Simulation summary

- β-Si₃N₄ (0001) with surface densities of 6.0 nm⁻² for NH₂ and 6.0 nm⁻² for NH, surface N atom (bonded to 2 H, and to C of the adsorbate; 1.8 Å above the adsorbate-free surface's top heavy atom) beside reacted HCHO (turned into CH4NO (with NH2 from the slab, on Si)), adsorbed at an areal density of 0.67/nm²: r2SCAN on r2SCAN+rVV10 geometries (remark: other products may be lower) initial-state Bader charge of N (no core hole) -1.20 e, q_Bader(N) with the core hole (hole charge included) -1.22 e
- isolated neutral Be–W atom pair, lowest potential curve found, separated-atom asymptote set to zero: scalar-relativistic ωB97M-V (remark: not checked against measurements) E_int at R = 0.15 Å 8737.7 eV, E_int at R = 0.2 Å 4815.1 eV, E_int at R = 0.25 Å 2922.4 eV, E_int at R = 0.3 Å 1907.1 eV, E_int at R = 0.35 Å 1300.2 eV, E_int at R = 0.4 Å 909.4 eV
- amorphous WO₃ with 4.1 OH/nm² (model of the native oxide on W), reaction MoCl5 → MoCl4* + Cl* at a full inhibitor layer of bis(dimethylamino)dimethylsilane (bound by SiMe2(NMe2)2 + 2 H* → SiC4H13N* + C2H7N; 2.0 per nm²), less one molecule per cell,, 1.46 nm² of surface per supercell: optB88-vdW//r2SCAN+rVV10 (remark: not checked against measurements; an unconfirmed saddle; one patch of a glass that a learned potential made) TS energy relative to separated reactants -0.94 eV, ΔE‡ (from the adsorbed state) 0.95 eV, inhibitor-induced shift in transition-state energy (inhibited minus uninhibited surface, each at its best site) -0.12 eV
- SrZnSb2 (Pnma), r2SCAN structure, axes b < c < a: LAK (remark: without dispersion, so weakly bound layers or chains may lie too far apart; its Fermi surface is small, so slight doping could change this greatly) ballistic conductance per unit area across the (001) plane 0.0193 ×10¹⁵ S/m², ballistic conductance per unit area across the (100) plane 0.0177 ×10¹⁵ S/m², ballistic conductance per unit area across the (010) plane 0.0214 ×10¹⁵ S/m², ballistic conductance per unit area across the (110) plane 0.0212 ×10¹⁵ S/m², ballistic conductance per unit area across the (101) plane 0.0192 ×10¹⁵ S/m², ballistic conductance per unit area across the (011) plane 0.0207 ×10¹⁵ S/m²
- TaSi2 (P6222), free-standing 0.48 nm diameter [2-1-10] nanowire, 6 atoms per repeat, as Ta2Si4: r2SCAN (remark: partly reconstructed from the ideal cut) smearing-broadened DOS(E_F) for an in-gap Fermi level 0.0532 states/(eV atom)
- one Na atom on free-standing monolayer 1T-TiS2 with one S vacancy in the upper face: r2SCAN+rVV10 (remark: this method missed its lab check) binding energy at the most stable site, relative to the free atom (positive = bound) 3.02 eV, transition-state energy relative to the isolated atom, for passage through the sheet 0.97 eV, energy of the Na atom at its global minimum site, bulk Na as reference -1.88 eV, E_f of the penetration transition state (μ_Na = bulk Na) 2.10 eV, energy of the lowest-energy site referenced to the adatom on the pristine sheet 0.04 eV, transition-state energy of through-layer migration, adatom on the pristine layer as reference 4.03 eV
- isolated neutral C–N atom pair, lowest electronic state found, unrestricted calculation: scalar-relativistic r2SCAN expectation value of S² at a separation of 0.25 Å 0.75, expectation value of S² at a separation of 0.3 Å 0.75, expectation value of S² at a separation of 0.35 Å 0.75, expectation value of S² at a separation of 0.4 Å 0.75, expectation value of S² at a separation of 0.45 Å 0.75, expectation value of S² at a separation of 0.5 Å 0.75
- Co (P6₃/mmc): r2SCAN on rescaled PBEsol geometries (remark: not checked against measurements) bulk ballistic conductance per unit area along [1-100] at room temperature 1.03 ×10¹⁵ S/m²
- bare NiAl(110) surface, N atom (bonded to O and Co, and to Ni and Al of the surface) of intact adsorbed Co(CO)3(NO), adsorbed at an areal density of 1.08/nm²: r2SCAN ΔSCF on r2SCAN+rVV10 geometries (remark: its lab check passed, but had no case like this) N 1s core-electron binding energy (CEBE) from E_F on a scale anchored to one measured line 398.18 eV
- process GaH(OH₂)(g) + e⁻ → Ga(OH₂)(g) + H⁺(g) + 2e⁻: r2SCAN-D4//ωB97X-D3(BJ) (remark: not checked against measurements) thermochemical threshold at 0 K 16.41 eV
- orthorhombic Hf₀.₅Zr₀.₅O₂ MIM capacitor with (111)-oriented TiN electrodes, 5.6 added O atoms per nm² and one N replaced by Cl, electrode side of interface 1, 0.9 Å from the interface, 6 Ti neighbours, 6.3×10¹³ /cm²: HSE06 (remark: one site in one model; run without spin; not checked against measurements) defect formation energy at the electrode Fermi level, referenced to Cl₂ and N₂ molecules 4.43 eV
- aqueous cleavage of the Si-F bond of Si(OSiH3)3-F (a cluster model of fluorinated SiO2) by acid hydrolysis with H3O⁺, extra explicit waters: 3, etchant: 1 M, mechanism: associative: PBE0-D3(BJ)/SMD//B3LYP-D4 (remark: this method missed its lab check; probably too high, as the hydronium must stay beside the bond) Gibbs free energy of activation ΔG‡ at 25 °C for the greatest climb from the reactants or any previously reached minimum 109.4 kJ mol⁻¹, log10 k (Eyring, per bond, k in s⁻¹, 25 °C, 1 M etchant) -6.4